- tetragonal La<sub>2</sub>AgCu<sub>4</sub>Ge<sub>3</sub> [P-4m2], neutral Ge on the Cu site (GeCu) (site 2 of 3), 30-atom supercell: HSE06 near-Fermi-level density of states (DOS, window half-width ≈ 0.4 eV) 0.338 states/eV per atom
- cubic NbRuNiAl [F-43m]: PET-OMat-S (machine-learned potential) minimum optical phonon frequency ω<sub>min</sub> at the Γ point (imaginary modes negative) 133.8 cm^-1
- monoclinic MnNi<sub>3</sub>Ga(001) [C2/c], 8.2 Å thick film: r2SCAN near-Fermi-level density of states (DOS, window half-width ≈ 0.2 eV) 0.644 states/eV per atom, near-E<sub>F</sub> spin polarization -33.03 %, largest single-site spin moment (m<sub>max</sub>) 4.031 μ_B
- tetragonal MgCr<sub>2</sub>Te<sub>4</sub> [I4<sub>1</sub>/amd], Zn-for-Cr substitution (ZnCr), 1 of 8 replaced: r2SCAN (remark: doubtful: it includes the strain energy of another functional's geometry) substitutional energy 1.08 eV
- monoclinic ZnIn<sub>5</sub>Te<sub>8</sub> [C2], neutral interstitial Zn (Zn<sub>i</sub>), 28-atom cell, μ<sub>i</sub> = μ<sub>i</sub>(pure element): r2SCAN (remark: doubtful: a reported test of magnetic order or of stability may not show what is said of it) E<sub>form</sub> 0.51 eV
- orthorhombic Fe<sub>5</sub>Ga(100) [Cmmm], 7.8 Å thick film: r2SCAN near-Fermi-level density of states (DOS, window half-width ≈ 0.2 eV) 0.603 states/eV per atom, near-E<sub>F</sub> spin polarization -43.54 %, largest single-site spin moment (m<sub>max</sub>) 3.040 μ_B
- rhombohedral Y<sub>8</sub>CuTe<sub>4</sub>Se<sub>3</sub> [R-3m], neutral Te vacancy (VTe) (site 2 of 2), 32-atom supercell: TM near-Fermi-level density of states (DOS, window half-width ≈ 0.4 eV) 0.522 states/eV per atom
- rhombohedral Zn<sub>7</sub>S<sub>2</sub>Te<sub>5</sub> [R3m]: r2SCAN enthalpy of formation -0.62 eV/atom
- Ti3Ir2NiGaSi2 [Amm2]: r2SCAN mean separation ⟨d⟩ between silicon and its 12 closest neighbors 2.724 Å
- SnSi3 [P3m1], Ge substituting for Sn (site 2 of 2), 1 in 8: r2SCAN+SOC near-Fermi-level density of states (DOS, window half-width ≈ 0.4 eV) 0.066 states/eV per atom
- D019 WIr<sub>3</sub> [P6<sub>3</sub>/mmc], As-for-W substitution (AsW), 1 of 6 replaced: r2SCAN substitutional energy 2.37 eV
- tetragonal Zr<sub>4</sub>NiGa [I422]: GAM near-Fermi-level density of states (DOS, window half-width ≈ 0.4 eV) 1.181 states/eV per atom
- orthorhombic Sc<sub>6</sub>NiZn<sub>5</sub>(010) [Cmmm], 20.8 Å thick film: r2SCAN+rVV10 specific surface energy 1.63 J/m²
- La2IrAu3Ga4 [P-4m2], neutral Au vacancy (5-fold site), 30-atom cell: HISS near-Fermi-level density of states (DOS, window half-width ≈ 0.4 eV) 0.462 states/eV per atom
- trigonal In<sub>8</sub>TeS<sub>2</sub>Se<sub>5</sub> [P3m1], Cl-for-S substitution (ClS) (site 1 of 2), 1 of 6 replaced: HSE06+D3(BJ) theoretical largest E<sub>g</sub> near the Fermi energy 0.542 eV, theoretical occupied-unoccupied gap 0.000 eV
- tetragonal MoCr<sub>8</sub>(101) [I4/mmm], 5.4 Å thick film: HSE06 work function φ 4.12 eV
- L12 VIr<sub>3</sub>, Pt-for-vanadium substitution (Pt<sub>V</sub>), 1 of 8 replaced: rev-vdW-DF2 (remark: doubtful: it includes the strain energy of another functional's geometry) substitutional energy 2.42 eV
- hexagonal NaGeP(11-20) [P6<sub>3</sub>mc], 5.4 Å thick film: LDA electron affinity χ 3.07 eV
- AlTaC2 [P3m1]: HSE06 near-Fermi-level density of states (DOS, window half-width ≈ 0.4 eV) 0.066 states/eV per atom
- rhombohedral CdIn<sub>2</sub>SnO<sub>6</sub> [R3], Pb-for-In substitution (PbIn) (site 1 of 2), 1 of 6 replaced: HSE06 theoretical largest E<sub>g</sub> near the Fermi energy 1.594 eV, theoretical occupied-unoccupied gap 0.000 eV
- ScAu2AgGa2 [P-3m1]: HSE06 near-Fermi-level density of states (DOS, window half-width ≈ 0.2 eV) 0.394 states/eV per atom
- HfRh3Ge2 [P63/mmc], (10-10) surface, 11.0 Å film: r2SCAN+SOC near-Fermi-level density of states (DOS, window half-width ≈ 0.2 eV) 0.368 states/eV per atom
- orthorhombic MnAl(100) [Pmma], 8.5 Å thick film: r2SCAN near-Fermi-level density of states (DOS, window half-width ≈ 0.2 eV) 0.569 states/eV per atom, near-E<sub>F</sub> spin polarization -32.29 %, largest single-site spin moment (m<sub>max</sub>) 3.768 μ_B
- Hf3CuGa3 [C2/m], Ta substituting for Hf (9-fold site), 1 in 18: r2SCAN near-Fermi-level density of states (DOS, window half-width ≈ 0.4 eV) 0.518 states/eV per atom
- Ni3Cu2Ga [Cmmm]: HSEsol+SOC theoretical band gap E<sub>g</sub> 0.00 eV
- cubic TaRuCoGa [F-43m]: HSE06 near-Fermi-level density of states (DOS, window half-width ≈ 0.2 eV) 0.243 states/eV per atom, near-E<sub>F</sub> spin polarization 99.91 %, largest single-site spin moment (m<sub>max</sub>) 1.487 μ_B
- orthorhombic V<sub>7</sub>Ru<sub>5</sub>(010) [Cmmm], 12.6 Å thick film: r2SCAN near-Fermi-level density of states (DOS, window half-width ≈ 0.2 eV) 0.812 states/eV per atom
- monoclinic Ti<sub>2</sub>Mo<sub>6</sub>Al [C2/m]: MACE-MPA-0 (machine-learned potential) incompressibility 224 GPa
- monoclinic SrSb<sub>2</sub>(110) [P2<sub>1</sub>/m], 6.4 Å thick film: r2SCAN+SOC theoretical band gap E<sub>g</sub> 0.29 eV
- YAG (Y3Al5O12) [Ia-3d], Sc substituting for Y, 1 in 12: r2SCAN+rVV10 substitutional energy 0.71 eV
- monoclinic Ge<sub>2</sub>SnCl<sub>7</sub>F [Cm]: vdW-DF3-opt1 theoretical band gap E<sub>g</sub> 1.78 eV
- orthorhombic Hf<sub>4</sub>Zr<sub>3</sub>Ti(010) [Pmn2<sub>1</sub>], 12.6 Å thick film: HSE06 theoretical band gap E<sub>g</sub> 0.00 eV